When CoGaNi₂ [C2/m, no. 12] is calculated with r2SCAN meta-GGA, the free-carrier plasma frequency is 5.02 eV, the rms electron group velocity at E_F is 4.21 ×10⁵ m/s, the ρ_0 × λ is 10.8 ×10⁻¹⁶ Ω m², the lowest free-carrier plasma energy is 4.59 eV, the maximum Drude plasma frequency is 5.75 eV and the figure of merit ρλ along the optimal transport axis is 8.92 ×10⁻¹⁶ Ω m².